Computed values

Task: estimate the LAK on r2SCAN geometries result for an O atom (bonded to 3 Ga; 3.84 Å from the defect) at interstitial H (charge +1; as a hydroxyl; nearest metals Ga at 2.3 Å, Ga at 2.4 Å, In at 2.6 Å, Ga at 3.0 Å and Ga at 3.0 Å) in amorphous InGaZnO4 quenched at 3 K/ps (remark: such values missed their lab check; a learned potential made the glass).
Answer: ¹⁷O quadrupole coupling C_Q (eQV_zz/h) 4.33 MHz